First-principles data

[rigid-ion Morse (force field)] orthorhombic SnGeO4 (Cmmm, orthorhombic): volume = 11 Å3/atom
[PBEsol] monoclinic HfZrO4 (Pc, monoclinic), (010) slab, 5.0 Å film: calculated E_g = 3.4 eV
[PBE] cubic Hf2RuNi (Fm-3m, cubic), (110) slab, 11.4 Å film: surface formation energy = 1.7 J m-2
[revPBE] cubic SrSi2 (P4_332, cubic), (001) slab, 4.9 Å film: E_vac − E_F = 2.8 eV
[PBEsol0] orthorhombic MoCr2Ge6 (C222, orthorhombic), (001) slab, 6.7 Å film (remark: doubtful): calculated E_g = 0.0 eV
[PBEsol] ilmenite NiTiO3 (R-3, rhombohedral): lattice parameter along the a axis = 5.005 angstrom, c-axis lattice parameter = 13.55 angstrom, density = 5.238 g/cm3, ⟨d_NN⟩ = 1.903 angstrom, min. internuclear distance = 1.875 angstrom; vs measured: a = 5.039, c = 13.811 Å (ilmenite type), density 5 g/cm³ (hexagonal, 298 K)
[PBE] tetragonal AuCuAl4 (I422, tetragonal): average DOS within approximately ±0.4 eV of the Fermi level = 0.327 states/eV per atom
[PBE] tetragonal Co2GaAl (P4/mmm, tetragonal): lattice parameter along the a axis = 2.876 angstrom, c-axis lattice parameter = 5.741 angstrom, density = 7.505 g/cm3, ⟨d_NN⟩ = 2.487 angstrom, min. internuclear distance = 2.485 angstrom
[PBEsol] tetragonal PtS (P4_2/mmc, tetragonal), (101) slab, 12.1 Å film: E_vac − E_CBM = 5.0 eV
[PBE+D3(BJ)] orthorhombic VOF (Pmmn, orthorhombic): magnetic moment = 0.7 μB per atom
[r²SCAN] cubic Sc4Pd3PtSb4 (P-43m, cubic): bulk modulus B_0 = 112 GPa
[PBE0] monoclinic NaScZn4N4 (P2/m, monoclinic), (100) slab, 11.5 Å film: ionization potential = 4.3 eV
[r²SCAN] trigonal Sc2Ge2S5 (P-3m1, trigonal): calculated lowest direct bandgap = 1.111 eV
[LDA] 1T-FeCl2, two-dimensional (2D) nanosheet, 1 layer: average DOS within approximately ±0.2 eV of the Fermi level = 0.823 states/eV per atom, spin polarisation near the Fermi level = -100 %, largest single-site spin moment (m_max) = 3.388 Bohr magnetons
[LDA] orthorhombic YNbB4 (Pmmm, orthorhombic), neutral point defect V_{Nb}, 24-atom cell, from the pure elements (remark: doubtful: it includes the strain energy of another functional's geometry): defect formation energy = 5.6 eV
[LDA] orthorhombic Ta2VC3 (Immm, orthorhombic), (001) slab, 18.3 Å film: E_vac − E_F = 4.4 eV
[LDA] MoWPt3Au3 (I4mm): average DOS within approximately ±0.4 eV of the Fermi level = 1.494 states/eV per atom
[PBEsol] trigonal Cd3S2Se (P31m, trigonal), neutral point defect V_{Se}, 36-atom cell: average displacement of first-nearest-neighbor atoms away from the defect site = -0.290 angstrom, largest atomic shift in the host crystal = 0.636 angstrom
[rSCAN] trigonal CuZnO2 (P3m1, trigonal), point defect Ga_{Zn}, 25% Ga: average DOS within approximately ±0.4 eV of the Fermi level = 0.532 states/eV per atom
[PBE+D3(BJ)] B8P3N5 (Cm) (remark: doubtful: it includes the strain energy of another functional's geometry): heat of formation = -0.5 eV/atom
[PBEsol] monoclinic Pb5SnSe6 (C2/m, monoclinic), (010) slab, 19.3 Å film: surface formation energy = 0.4 J m-2
[PBE] orthorhombic In3BNP3 (Amm2, orthorhombic): volume = 20 Å3/atom
[PBE+D3(BJ)] cubic BAs (F-43m), (110) surface, 20.4 Å film: E_vac − E_CBM = 4.6 eV
[PBEsol] Hf3ZrN4 (Pmmm), C substituting for N (site 1 of 3), 12.5% C: average DOS within approximately ±0.4 eV of the Fermi level = 0.291 states/eV per atom